Computed values

triclinic BaGeO2 in P-1 by r²SCAN -> volume 18.4 Å³ per atom
triclinic SiSe in P-1 by r2SCAN+rVV10 -> mass per unit volume 3.59 g/cm^3
triclinic magnesium aluminum oxide (Mg2Al2O5) in P-1 by r²SCAN -> volume 9.5 Å³ per atom
monoclinic manganese iron rhodium silicide (Mn2FeRhSi) in P21 by r²SCAN -> mass per unit volume 7.33 g/cm^3, E_hull (compound itself excluded from the hull) 79 meV per atom, E_coh 4.62 eV per atom, density of states at the Fermi level 0.38 per eV per atom
hexagonal magnesium vanadium chromium carbide (MgVCr2C2) in P63/mmc, double counting: fixed, bands: pbesol, kelvin: 600 by PBEsol+DMFT at 600 K with a fixed double counting, paramagnetic -> charge gap of the paramagnetic DMFT solution 0.0 eV, ratio of the DMFT effective mass to the band mass 1.77, Sommerfeld coefficient γ per formula unit from DMFT 19.1 mJ/(mol K²), largest long-time local moment (z component, paramagnetic DMFT) 0.81 Bohr magnetons, largest instantaneous local magnetic moment along one axis from DMFT 2.14 Bohr magnetons
orthorhombic zirconium molybdenum nitride (Zr3MoN6) in Pna21 by r²SCAN -> volume 13.3 Å³ per atom
orthorhombic intermetallic Zr2Ir3Pt3 in Pmmm by r²SCAN -> magnetic moment per atom 0.00 μ_B/atom
cubic intermetallic TaCo6Zn in Fm-3m by r²SCAN -> formation energy per atom 0.07 eV per atom
Mg4Nb2O9 in P-3c1 by HSE -> calculated minimum direct band gap 5.27 eV
MgScZrN3 in Imm2 by r²SCAN -> magnetic moment per atom 0.00 μ_B/atom
orthorhombic calcium nickel silicide (CaNi4Si) in Pnma, no spin by r²SCAN -> volume 14.1 Å³ per atom
TiP2S6 in Fdd2 by DD-r2SCANH -> bandgap difference (lowest direct − fundamental, DD-r2SCANH) 0.03 eV
cubic titanium nickel silicide (TiNi6Si) in Fm-3m by r²SCAN -> mass per unit volume 8.13 g/cm^3, E_hull (compound itself excluded from the hull) 50 meV per atom, density of states at the Fermi level 0.25 per eV per atom
orthorhombic AlVBO4 in Pnma by r2SCAN+U -> volume 9.1 Å³ per atom
orthorhombic intermetallic AcZr5Ga3 in Pbcm by r²SCAN (remark: the magnetic order is undecided) -> magnetic moment per atom 0.02 μ_B/atom
orthorhombic GeAs2S5 in Pnna by r2SCAN+rVV10 -> volume 24.1 Å³ per atom